| Crystal | Symmetry | Case | Method | Remark | Result |
|---|---|---|---|---|---|
| HfO₂ | Pca2₁ | carbon substituting for oxygen, O site with 4 Hf ligands, mean bond length 2.18 Å, net spin moment 0 μB when the charge is +4 and 1 μB when it is +3, metastable geometry at charge +3 | HISS | it has rearranged away from the named sites; such values missed their lab check | vertical photoluminescence energy for electron capture at charge +4 0.52 eV; vertical absorption energy for exciting an electron from the defect at charge +3 to the conduction band 3.41 eV; vertical PL energy, valence band hole captured by the defect at q = +3 3.56 eV; vertical absorption energy for exciting a valence band electron to the defect at charge +4 6.45 eV |
| zinc-blende GaP | F-43m | Cu on Ga's site, net spin 1 μB at charge -1 and 0 μB at charge -2 | DD-r2SCAN | such values missed their lab check | vertical photoluminescence energy for electron capture at charge -1 1.34 eV; vertical absorption energy for exciting an electron from the defect at charge -2 to the conduction band 1.60 eV; vertical PL energy, valence band hole captured by the defect at q = -2 0.75 eV; vertical absorption energy for exciting a valence band electron to the defect at charge -1 1.01 eV |
| diamond cubic Si | Fd-3m | Au on Si's site next to Sn on Si's site, net spin 2 μB at charge +1 and 1 μB at charge 0 | DD-r2SCAN | the spin is unsure; such values missed their lab check | vertical photoluminescence energy for electron capture at charge +1 0.69 eV; vertical absorption energy for exciting an electron from the defect at charge 0 to the conduction band 0.96 eV; vertical PL energy, valence band hole captured by the defect at q = 0 0.19 eV; vertical absorption energy for exciting a valence band electron to the defect at charge +1 0.46 eV |
| ZnGaInO₄ | P2/m | defect pair of the gallium vacancy and aluminum substituting for gallium, ordered cations, spin moment of 0 μB in the -1 charge state and 1 μB in the -2 charge state, with the -1 state in a metastable geometry | HSE06 | one charge is never the lowest (negative U); a lower electronic state was found; such energies were too low in their lab check | vertical photoluminescence energy for electron capture at charge -1 2.33 eV; vertical absorption energy for exciting a valence band electron to the defect at charge -1 0.69 eV |
| zinc-blende GaAs | F4̄3m | fluorine substituting for arsenic, μ_tot(q = +2) = 0 μB, μ_tot(q = +1) = 1 μB | HSE06 | one charge is never the lowest (negative U); such energies were too low in their lab check | vertical photoluminescence energy for electron capture at charge +2 0.21 eV; vertical absorption energy for exciting an electron from the defect at charge +1 to the conduction band 1.12 eV; vertical PL energy, valence band hole captured by the defect at q = +1 0.23 eV; vertical absorption energy for exciting a valence band electron to the defect at charge +2 1.14 eV |
| rutile TiO₂ | P4₂/mnm | ruthenium substituting for titanium, μ_tot(q = +3) = 1 μB, μ_tot(q = +2) = 2 μB | HSE06 | depends on the cell's size; such energies were too low in their lab check | vertical photoluminescence energy for electron capture at charge +3 2.18 eV |
| wurtzite AlN | - | palladium substituting for aluminum, μ_tot(q = 0) = 3 μB, μ_tot(q = -1) = 2 μB | DD-r2SCAN | such values missed their lab check | vertical photoluminescence energy for electron capture at charge 0 3.08 eV; vertical absorption energy for exciting an electron from the defect at charge -1 to the conduction band 4.27 eV; vertical PL energy, valence band hole captured by the defect at q = -1 2.38 eV; vertical absorption energy for exciting a valence band electron to the defect at charge 0 3.56 eV |
| 4H-SiC | - | defect pair of boron substituting for carbon and arsenic substituting for silicon, on the quasi-cubic site of C and the quasi-cubic site of Si, net spin 1 μB at charge +1 and 0 μB at charge 0 | HISS | such values missed their lab check | vertical photoluminescence energy for electron capture at charge +1 2.94 eV; vertical absorption energy for exciting a valence band electron to the defect at charge +1 0.74 eV |
| hexagonal La₂O₃ | P3̄m1 | carbon substituting for lanthanum, total magnetic moment 1 μB for q = -2 and 2 μB for q = -3, metastable configuration at q = -3 | HSE06 | it has rearranged away from the named sites; one charge is never the lowest (negative U); the same atoms are lower as another defect; the host also self-traps holes; such energies were too low in their lab check | vertical PL energy, valence band hole captured by the defect at q = -3 3.91 eV |
| HfZrO4 | Pc | Rh on Hf's site, net spin 1 μB at charge -4 and 0 μB at charge -5, in a metastable form at charge -4 | HISS | it has rearranged away from the named sites; one charge is never the lowest (negative U); the host also self-traps holes; such values missed their lab check | vertical PL energy, valence band hole captured by the defect at q = -5 4.26 eV |
| bixbyite In2O3 | Ia-3 | Hg on In's site, on the In site with 6 O neighbours at a mean 2.19 Å, net spin 0 μB at charge +1 and 1 μB at charge 0 | HISS | a lower electronic state was found; such values missed their lab check | vertical photoluminescence energy for electron capture at charge +1 1.09 eV; vertical absorption energy for exciting an electron from the defect at charge 0 to the conduction band 3.32 eV |
| alpha-Al2O3 | R-3c | C on Al's site, net spin 2 μB at charge +3 and 1 μB at charge +2 | DD-r2SCAN | such values missed their lab check | vertical photoluminescence energy for electron capture at charge +3 7.21 eV; vertical absorption energy for exciting a valence band electron to the defect at charge +3 2.94 eV |